Crystal	Theory	Remark	Hopping diffusion barrier in the easiest direction [eV]	Hopping diffusion barrier in the second easiest direction [eV]	Barrier for exchange with a surface atom [eV]
a single Au adatom on Cu(110) under 3% of biaxial tension	RPBE	not checked against measurements	0.307	0.836	0.370